Computed values

| Crystal | Symmetry | Functional | Remark | Result |
|---|---|---|---|---|
| Cd4Sn2SeTe5 | P3m1 | MACE-MPA-0 (machine-learned potential) | - | elastic constant C44 18.08 GPa; Poisson's ratio (Hill average) 0.329; longitudinal speed of sound in a polycrystal 3.163 km/s; transverse speed of sound in a polycrystal 1.598 km/s; elastic Debye temperature 173.1 K |
| Se<sub>4</sub>Zr<sub>5</sub> | No. 87 | MACE-MPA-0 (machine-learned potential) | - | elastic constant C44 42.69 GPa; Poisson's ratio (Hill average) 0.295; longitudinal speed of sound in a polycrystal 4.670 km/s; transverse speed of sound in a polycrystal 2.520 km/s; elastic Debye temperature 297.3 K |
| HfPtSi | P-62m | SevenNet-l3i5 (machine-learned potential) | - | elastic constant C44 65.18 GPa; Poisson's ratio (Hill average) 0.359; longitudinal speed of sound in a polycrystal 4.437 km/s; transverse speed of sound in a polycrystal 2.082 km/s; elastic Debye temperature 275.1 K |
| Nb<sub>4</sub>Rh<sub>6</sub>Ta<sub>3</sub> | No. 166 | PET-OMat-S (machine-learned potential) | - | elastic constant C44 68.49 GPa; Poisson's ratio (Hill average) 0.323; longitudinal speed of sound in a polycrystal 5.319 km/s; transverse speed of sound in a polycrystal 2.722 km/s; elastic Debye temperature 357.4 K |
| CoCr<sub>4</sub>Ta<sub>5</sub> | No. 123 | PET-OMat-S (machine-learned potential) | - | elastic constant C44 52.49 GPa; Poisson's ratio (Hill average) 0.354; longitudinal speed of sound in a polycrystal 4.793 km/s; transverse speed of sound in a polycrystal 2.281 km/s; elastic Debye temperature 311.5 K |
| Fe2CrCSn | P4/mmm | rVV10 | doubtful | elastic constant C44 90.64 GPa; magnetocrystalline anisotropy (positive for an easy axis) 0.096 meV/atom; magnetocrystalline anisotropy per volume (positive for an easy axis) 1.278 MJ/m³; orbital moment of the most magnetic element 0.010 μB; Poisson's ratio (Hill average) 0.281; longitudinal speed of sound in a polycrystal 6.091 km/s |
| MgPb<sub>2</sub>Sn<sub>2</sub>Te<sub>5</sub> | No. 166 | PET-OMat-S (machine-learned potential) | - | elastic constant C44 27.96 GPa; Poisson's ratio (Hill average) 0.295; longitudinal speed of sound in a polycrystal 3.075 km/s; transverse speed of sound in a polycrystal 1.657 km/s; elastic Debye temperature 172.2 K |
| Al<sub>4</sub>CuGe<sub>2</sub>Sc | No. 166 | PET-OMat-S (machine-learned potential) | - | elastic constant C44 45.42 GPa; Poisson's ratio (Hill average) 0.264; longitudinal speed of sound in a polycrystal 5.883 km/s; transverse speed of sound in a polycrystal 3.331 km/s; elastic Debye temperature 419.3 K |
| NbSiC2 | P63mc | PET-OMAD-S (machine-learned potential) | - | elastic constant C44 49.54 GPa; Poisson's ratio (Hill average) 0.322; longitudinal speed of sound in a polycrystal 7.747 km/s; transverse speed of sound in a polycrystal 3.969 km/s; elastic Debye temperature 575.0 K |
| LaMgOP | No. 166 | MACE-MPA-0 (machine-learned potential) | - | elastic constant C44 58.18 GPa; Poisson's ratio (Hill average) 0.275; longitudinal speed of sound in a polycrystal 5.945 km/s; transverse speed of sound in a polycrystal 3.311 km/s; elastic Debye temperature 407.1 K |
| BGaN<sub>2</sub> | No. 156 | PET-MAD-S 1.6 (machine-learned potential) | - | elastic constant C44 119.5 GPa; Poisson's ratio (Hill average) 0.282; Vickers hardness (empirical estimate) 19.73 GPa; longitudinal speed of sound in a polycrystal 9.058 km/s; transverse speed of sound in a polycrystal 4.991 km/s; elastic Debye temperature 808.6 K |
| Be<sub>3</sub>HgSe<sub>4</sub> | No. 215 | DFT-PBEsol | - | elastic constant C44 41.17 GPa; Poisson's ratio (Hill average) 0.296; longitudinal speed of sound in a polycrystal 4.489 km/s; transverse speed of sound in a polycrystal 2.418 km/s; elastic Debye temperature 298.2 K |